DFT results

- Nb1 Rh2 Ti5 (space group #115): DFT-HSE06 calculated energy band gap 0.0 eV
- Br1 Cl1 Lu1 O2 Sc1 (space group #25): HSE06+D3 calculated energy band gap 5.1 eV
- Rb4KH5 (space group R-3m), -3% biaxial strain in the (0001) plane, other dimensions held: DFT-PBEsol calculated energy band gap 2.7 eV
- Sn2S2SeTe (space group P3m1), on the lattice of Zr2S2SeTe: DFT-HSE06 calculated energy band gap 0.0 eV